Formula & Symmetry & System & Functional & Remark & Result \\
\hline
LaYCu2O4 (11-20) & P-3m1 & film thickness 3.7 Å & HISS+SOC & - & calculated Eg 4.26 eV \\
Pb8Sn4S9BrSe2 & Cm & near configuration & DFT-HSE06 & - & calculated largest energy gap near the Fermi level 0.224 eV; calculated energy gap between occupied and unoccupied states 0.000 eV \\
HfZr2Se3S3 & Cm & - & r2SCAN+D3(BJ) & - & average distance d_avg from S to the 3 nearest atoms 2.558 angstrom \\
Hf5In & P4/mmm & - & PET-OMat-S (machine-learned potential) & - & Voigt–Reuss–Hill shear modulus 34.73 GPa; VRH Young's modulus 92.10 GPa; elastic stiffness c11 154.6 GPa; elastic stiffness c12 36.16 GPa; elastic stiffness c13 78.86 GPa; elastic stiffness c33 99.44 GPa \\
Rb2CaCl2I2 & I4/mmm & (100) surface, 13.3 Å film & HSEsol & - & calculated Eg 4.63 eV \\
Ba2Pd4AuGe3 & P-4m2 & V_Ge^0 defect (4-fold site), supercell size: 30 atoms, reference: pure elements & DFT (LDA) & doubtful: it includes the strain energy of another functional's geometry & formation energy E_f 1.00 eV \\
copper indium ditelluride (CuInTe2) & I-42d & Zr_Cu defect, 1 out of 8 & DFT-PBEsol & doubtful & substitution energy E_sub 0.70 eV \\
Cr2MnPd9 & P4/mmm & Zn_Pd defect (site 3 of 4), 1 out of 36 & DFT-r2SCAN & - & density of states N(E) averaged over approximately EF ± 0.4 eV 1.083 states/eV per atom; spin polarization near the Fermi level 33.84 %; largest on-site spin moment 4.310 μB \\
TaVCuPtPd12 & Immm & - & DFT-PBEsol & - & density of states N(E) averaged over approximately EF ± 0.4 eV 0.896 states/eV per atom; Voigt–Reuss–Hill shear modulus 78.50 GPa; VRH Young's modulus 210.1 GPa; Γ-point frequency of the computational cell's topmost phonon branch 226.1 cm⁻¹; mixing enthalpy with respect to I4/mmm V2CuPtPd12 and I4/mmm Ta2CuPtPd12 2.059 meV/atom; Poisson's ratio (Hill) 0.338 \\
BaMg2As2O8 & R-3 & W_As defect, 1 out of 8 & DFT-HSE06 & - & calculated largest energy gap near the Fermi level 4.496 eV; calculated energy gap between occupied and unoccupied states 1.264 eV; net μ_spin per cell 1 μB; largest on-site spin moment 0.727 μB \\
diamond cubic elemental tin & - & Ir_Sn defect, 1 out of 32 & DFT-PBEsol & - & density of states N(E) averaged over approximately EF ± 0.4 eV 0.233 states/eV per atom \\
HfPtSe2Te2 & Cm & - & r2SCAN+D3(BJ)-ATM & - & V/N 26.3 A^3/atom \\
Co2Pt3Cu3 & R3m & - & DFT-PBEsol & - & unit-cell parameter a 2.644 angstrom; lattice parameter c 50.94 angstrom \\
Ti4C2SbP & P-6m2 & - & DFT-PBEsol & - & elastic stiffness c33 312.7 GPa; elastic stiffness c44 131.1 GPa; Poisson's ratio (Hill) 0.257; longitudinal wave speed cL in a polycrystal 7.266 km/s; polycrystalline shear wave velocity 4.153 km/s; elastic-constant Debye temperature TD 578.9 K \\
CaZnTeO5 & C2/c & V_Zn^0 defect, 32-atom simulation cell & DFT-r2SCAN & - & net μ_spin per cell 2 μB; largest on-site spin moment 0.348 μB \\
4H-NbSe2 & P-6m2 & O substituting for Se (site 3 of 4), 1 in 24 & SevenNet-0 (machine-learned potential) & doubtful: it includes the strain energy of another functional's geometry & substitution energy E_sub -2.06 eV \\
Ti5AuIn4 & P4/mmm & - & DFT (LDA) & - & density of states N(E) averaged over approximately EF ± 0.2 eV 0.897 states/eV per atom \\
stannite CZGeS & - & W_Zn defect, 1 out of 4 & DFT (LDA) & doubtful: it includes the strain energy of another functional's geometry & substitution energy E_sub 2.58 eV \\
ordered ZnS0.75Te0.25 & R3m & V_Zn^0 defect (site 4 of 4), 32-atom simulation cell & r2SCAN+D4 & doubtful & net μ_spin per cell 0.222 μB; largest on-site spin moment 0.079 μB \\
MnRu2As & Fm-3m & Au_Ru defect, 1 out of 16 & DFT (LDA) & - & density of states N(E) averaged over approximately EF ± 0.4 eV 0.758 states/eV per atom; spin polarization near the Fermi level 38.70 %; net μ_spin per cell 29.55 μB; largest on-site spin moment 3.237 μB \\
MgCoO3 & R-3 & (0001) surface, 4.5 Å film & optPBE-vdW & doubtful: it includes the strain energy of another functional's geometry & surface energy γ 1.29 J/m2 \\
RhPtGe & F-43m & - & DFT-r2SCAN & - & unit-cell parameter a 5.753 angstrom; density 12.93 g/cm³; average nearest-neighbor distance ⟨dNN⟩ 2.491 angstrom; minimum atomic pair distance r_min 2.491 angstrom \\
Mg3Ag4Al & I4/mmm & - & DFT-r2SCAN & - & formation energy per atom -0.19 eV/atom \\
Mg3Ni2Ga & Fd-3m & - & PBEsol+DMFT & - & largest paramagnetic-state d-shell local moment at long times 0.035 μB; highest instantaneous on-site magnetic moment of the d electrons 0.920 μB \\
CsF2 (001) & I4/mmm & film thickness 14.2 Å & vdW-DF3-opt1 & - & ionization potential (IP) 7.42 eV \\
Li2AgAsS4 & I-42m & (100) surface, 11.1 Å film & GAM & - & ionization potential (IP) 6.00 eV \\
IrCo6Ni5 & Cmmm & Pd_Co defect (next to 4 Co, 2 Ir and 6 Ni), 1 out of 18 & DFT-r2SCAN & - & density of states N(E) averaged over approximately EF ± 0.4 eV 0.851 states/eV per atom; spin polarization near the Fermi level -62.85 %; net μ_spin per cell 46.3 μB; largest on-site spin moment 2.058 μB \\
V2MnBr6 & C2/m & - & DFT-HSE06 & not the ground state & largest on-site spin moment 4.664 μB \\
cobalt(II) tellurite (CoTeO3) & Pnma & (001) slab, film thickness 7.9 Å & DFT-r2SCAN & not the ground state & calculated Eg 1.23 eV \\
CaMn2Bi2 & P2_1/m & - & SevenNet-l3i5 (machine-learned potential) & not the ground state & formation energy per atom -0.08 eV/atom \\
Mg7Sb & P-6m2 & In substituting for Mg (site 2 of 3), 1 in 42 & DFT-PBEsol & doubtful & substitution energy E_sub -0.31 eV \\
Zr6Mn7 (10-11) & R-3m & film thickness 8.4 Å & DFT-HSE06 & - & calculated Eg 0.00 eV \\